Simulation summary

Crystal  Symmetry  Method  ε2^inter(3 eV)  ε2^inter(5 eV)
CaMg₄Sn₂ intermetallic  P4₂/mnm  DFT (r2SCAN)  17  4.2